{"compound": "tetragonal LaRh2B2O", "space_group": "I4/mmm", "system": "+1.5% shear strain between [110] and [001]", "method": "r²SCAN", "remark": "without LO-TO splitting", "highest zone-center phonon [cm-1]": 605}
{"compound": "Al4AsSe3", "space_group": "I4/mmm", "method": "PBEsol", "remark": "without LO-TO splitting", "highest zone-center phonon [cm-1]": 228}